DFT-LDA gives a bilayer of α-In2Se3-type In2S3 (fourfold side up) on α-In2Se3-type In2S3 (fourfold side down) in AbBcA AcBbA stacking (compressive normal stress of 8 GPa across the layers, letters run bottom to top, capital letters denote anions) (remark: not checked against measurements; a layer's own planes slip at some shifts, so it may keep its form only by symmetry) an energy (enthalpy) relative to AbBcA BaCcB stacking of 592.72 meV per unit cell and an interlayer spacing between the facing atomic planes of 3.003 Å.